Computed values

Q: What does DFT-PBEsol give for Pt at the Cu position in TiCoCu (P4/nmm) (1 in 8)?
A: The lattice constant a is 3.053 Å, the lattice constant c is 8.082 Å, the mean distance from the doped site to its 14 nearest neighbours is 2.761 Å and the change in volume per atom is 1.564 %.

Task: estimate the DFT-r2SCAN result for Cu at the Fe position in CsCl-type FeAl (1 in 16) (remark: doubtful).
Answer: lattice constant a 2.893 Å and change in volume per atom 4.518 %

Task: estimate the DFT-r2SCAN result for ScNi6Si6 (P-31m).
Answer: lattice constant a 4.895 Å and lattice constant c 7.543 Å

Q: What does DFT-r2SCAN give for Pt substituting for Ni (site 2 of 3) in CaHf2Ni9 (C2/m) (1 in 27)?
A: The lattice constant a is 8.421 Å, the lattice constant b is 4.862 Å, the lattice constant c is 8.344 Å, the mean distance from the doped site to its 6 nearest neighbours is 2.519 Å and the change in volume per atom is 1.186 %.